{"compound": "superlattice built from repeated rutile TiO2/GeO2 (001) bilayers", "system": "alternating 2 and 1 cation layers, stress-free, space group P21/c", "method": "r2SCAN+rVV10", "remark": "not checked against measurements", "effective number of nearest neighbors around Ge": 6, "maximum germanium offset with respect to its site in the ideal structure [Å]": 0.00, "maximum oxygen offset with respect to its site in the ideal structure [Å]": 0.05}
{"compound": "antipolar orthorhombic (Pbca) ZrO2 with Ge on 6.25% of the cation sites", "system": "clamped to the polar phase's (111) plane at +2% biaxial strain, in its own lowest orientation, one quasi-random Zr30Ge2O64 cell", "method": "r2SCAN+rVV10", "effective coordination number around Ge": 5.2, "d_mean(Ge), bond length [Å]": 1.914, "effective coordination number around Zr": 6.7, "d_mean(Zr), bond length [Å]": 2.159, "effective coordination number around O": 3.3, "d_mean(O), bond length [Å]": 2.136}
{"compound": "ZrO2, tetragonal, S.G. P42/nmc, 25% of cation sites occupied by Ge", "system": "relaxed lattice parameters and positions (zero stress), one Zr24Ge8O64 SQS, no configurational averaging", "method": "r2SCAN+rVV10", "remark": "the tetragonal cell is distorted, and is tetragonal only on average", "effective coordination number around Ge": 4.5, "d_mean(Ge), bond length [Å]": 1.824, "effective coordination number around Zr": 6.3, "d_mean(Zr), bond length [Å]": 2.130, "effective coordination number around O": 2.5, "d_mean(O), bond length [Å]": 2.007}
{"compound": "Pca21-phase Hf0.5Zr0.5O2 doped with 6.25% Y and 3.12% Ge (cation-site basis) and containing 1.56% compensating O vacancies (O-site basis)", "system": "relaxed lattice parameters and positions (zero stress), one Zr15Hf14Y2GeO63 SQS, no configurational averaging", "method": "r2SCAN+rVV10", "effective coordination number around Ge": 4.0, "d_mean(Ge), bond length [Å]": 1.809, "effective coordination number around O": 3.3, "d_mean(O), bond length [Å]": 2.121}